When the Si_C defect near the polar-face SiO2/4H-SiC interface (SiO2 on C-face 4H-SiC(000-1), interface 2, 5.8 Å deep in the 4H-SiC, site with 4 Si neighbours) is calculated with DFT-r2SCAN (remark: one site in one model; the same calculation in HSE06 missed its lab check), the position of the +1/0 charge transition level relative to the valence-band maximum of 4H-SiC is 0.11 eV.